Calculated properties

With r²SCAN+D3(BJ)-ATM, we obtain for Ga4Al2P3As3 [#1] a direction-averaged hole mass m_h (harmonic mean) of 0.228 mₑ. With vdW-DF-C09, we obtain for PtZrS4 [#10] (+3% uniaxial strain parallel to [010]) a direction-averaged hole mass m_h (harmonic mean) of 0.473 mₑ. With PBEsol, we obtain for AlIn2P2As [#156] a direction-averaged hole mass m_h (harmonic mean) of 0.142 mₑ, a Hill shear modulus of 33.85 GPa, an aggregate Young's modulus Y (VRH) of 87.12 GPa, a second-order elastic constant C11 of 119.1 GPa and a second-order elastic constant C12 of 45.01 GPa. Calculations on ZrBaO3 [#140] with PBE (remark: doubtful) yield a direction-averaged hole mass m_h (harmonic mean) of 1.249 mₑ.